Simulation summary

When Na3TeCl7 (Cm, no. 8) is calculated with r²SCAN+rVV10, the electron effective mass m* is 3.60 m₀. We ran DFT-r2SCAN on In2PdY (I4mm, no. 107) and found that its Bader partial charge averaged over Y sites is 1.64 e, its Bader partial charge averaged over Pd sites is -1.19 e and its Bader partial charge averaged over In sites is -0.22 e. We ran DFT-r2SCAN on La2Rh4CuSb3 (P-4m2) and found that its density of states at the Fermi energy including spin-orbit interaction is 0.45 per eV per atom. When Hf4GeC2 (Cmcm, no. 63) is calculated with DFT-r2SCAN, the average Bader volume per Hf atom is 13.9 Å3, the average Bader volume per Ge atom is 24.2 Å3 and the average Bader volume per C atom is 14.7 Å3. When Cu2Cs2Si8O19 (P21/m, no. 11) is calculated with r²SCAN+U, the volume per atom is 16.0 A^3/atom. We ran DFT-r2SCAN on Ni5Co6Fe (Immm, no. 71) and found that its average Bader volume per Fe atom is 10.4 Å3, its average Bader volume per Co atom is 10.7 Å3 and its average Bader volume per Ni atom is 10.9 Å3. When InCo2Ta2 (P4/mbm, no. 127) is calculated with DFT-r2SCAN, the real permittivity ε′ at 633 nm is 12 and the imaginary part of the dielectric constant at a wavelength of 633 nm is 29. When CsAuBrCl2 (I4/mmm) is calculated with r²SCAN+rVV10, the hole effective mass in the ab plane is 0.19 m₀ and the effective hole mass along the crystallographic c axis is 1.0 m₀.